pristine β-Ga₂O₃(010), surface Ga atom (bonded to 3 O, and to S of the adsorbate; 0.1 Å below the adsorbate-free surface's top heavy atom) beside intact adsorbed EtSH, at a coverage of 0.73/nm² by r2SCAN ΔSCF on r2SCAN+rVV10 geometries (remark: its lab check passed, but had no case like this; the surface is metastable, as it has a lower form; at best metastable, as a reacted form is lower) → core-level Ga 2p3/2 binding-energy shift (relative to the substrate's own line) -0.17 eV, initial-state part of the Ga 2p3/2 shift (relative to the substrate's own line) 0.03 eV, final-state (screening) part of the Ga 2p3/2 shift (relative to the substrate's own line) -0.20 eV
bare, unpassivated (110) In₀.₅Ga₀.₅As, surface Ga atom (bonded to 3 As, and to O of the adsorbate; 0.6 Å below the adsorbate-free surface's top heavy atom) beside intact adsorbed HCOOH, at a coverage of 0.69/nm² by PBEsol ΔSCF on r2SCAN+rVV10 geometries (remark: its lab check passed, but had no case like this; the alloy is an ordered stand-in) → core-level Ga 2p3/2 binding-energy shift (relative to the substrate's own line) 0.14 eV
hydroxylated α-Al₂O₃(0001) surface with 15.3 bridging OH groups per nm², Ga atom (bonded to 3 N, and to O of the surface) of intact adsorbed Ga(NMe2)3, at a coverage of 0.73/nm² by PBEsol ΔSCF on r2SCAN+rVV10 geometries (remark: not checked against measurements) → core-level Ga 2p3/2 binding-energy shift (relative to Ga bonded to 3 N in gaseous Ga(NMe2)3) -1.07 eV
bare, unpassivated (110) GaAs, surface Ga atom (bonded to 3 As, and to N of the adsorbate; 0.3 Å below the adsorbate-free surface's top heavy atom; one of 2 alike) beside intact adsorbed Hf(NMe2)4, at a coverage of 0.74/nm² by HSE06 ΔSCF on r2SCAN+rVV10 geometries (remark: its lab check passed, but had no case like this) → core-level Ga 2p3/2 binding-energy shift (relative to the substrate's own line) 0.03 eV
clean Co(0001), Ga atom (in C2H6Ga; bonded to 2 C, and to 3 Co of the surface) of the adsorbed product of the step GaMe3 → GaMe2* + Me*, at a coverage of 1.19/nm² by r2SCAN ΔSCF on r2SCAN+rVV10 geometries (remark: not checked against measurements; the product may have lower forms) → core-level Ga 2p3/2 binding-energy shift (relative to Ga bonded to 3 C in gaseous GaMe3, after adding the adsorbate-free surface's work function) -1.98 eV, initial-state part of the Ga 2p3/2 shift (relative to Ga bonded to 3 C in gaseous GaMe3, after adding the adsorbate-free surface's work function) 1.15 eV, final-state (screening) part of the Ga 2p3/2 shift (relative to Ga bonded to 3 C in gaseous GaMe3, after adding the adsorbate-free surface's work function) -3.13 eV